Within r²SCAN, Hf2Zr3CN4 [R-3m] is found to have a density of states within about 0.2 eV of the Fermi level of 0.311 states/eV per atom.